DFT results

We ran transition-state theory on r2SCAN+rVV10 on the reaction GaCl3(g) + H* → GaCl2* + HCl(g) (exchange with a surface group; the two bonds swap partners) at a surface Ge atom next to Ge on Si(001)-(2×1):H (slab model with a 2.36 nm² lateral cell) (remark: not checked against measurements) and found that its log10(k/s⁻¹) from the adsorbed state at 800 °C is 8.3 and its log10(k/s⁻¹) from the adsorbed state at 1000 °C is 9.1. We ran transition-state theory on HSE06-D3(BJ)//r2SCAN+rVV10 on the reaction Hf-O-H* + ZnEt2 → Hf-O-ZnEt* + C2H6 (next cycle's ligand exchange; following O-H* + HfCl4 → O-HfCl3* + HCl and then O-HfCl3* + H2O → O-HfCl2(OH)* + HCl and then O-HfCl2(OH)* + H2O → O-HfCl(OH)2* + HCl and then O-HfCl(OH)2* + H2O → O-Hf(OH)3* + HCl; the grafted Hf is bonded to one O and one OH of the surface) on hydroxylated α-cristobalite SiO2(101) with 4.9 single silanols per nm² (slab model with a 1.63 nm² lateral cell) (remark: r2SCAN+rVV10 missed its lab check on barriers) and found that its log10(k/s⁻¹) from the adsorbed state at 300 °C is 6.3 and its log10(k/s⁻¹) from the adsorbed state at 400 °C is 7.3. We ran transition-state theory on HSE06-D3(BJ)//r2SCAN+rVV10 with a CCSD(T) cluster correction on the reaction SiH3CH3(g) → SiH2CH3* + H* (dissociative adsorption) at the two atoms of one dimer (bare Si and bare Si) on otherwise chlorine-covered silicon (001)-(2×1) surface (slab model with a 2.36 nm² lateral cell) (remark: r2SCAN+rVV10 missed its lab check on barriers) and found that its log10(k/s⁻¹) from the adsorbed state at 800 °C is 10.8 and its log10(k/s⁻¹) from the adsorbed state at 1000 °C is 11.1. When the reaction PH2* → PH* + H* (decomposition of an adsorbed fragment; the group's H moves to a surface C atom that is bonded to its site) at two bonded surface atoms (Si-PH2 and bare C) on 4H-SiC(11-20), otherwise H-terminated (slab model with a 1.07 nm² lateral cell) is calculated with transition-state theory on HSE06-D3(BJ)//r2SCAN+rVV10 (remark: r2SCAN+rVV10 missed its lab check on barriers), the lg(k/s⁻¹) at 1100 °C is 9.5, the lg(k/s⁻¹) at 1350 °C is 10.0 and the lg(k/s⁻¹) at 1600 °C is 10.5.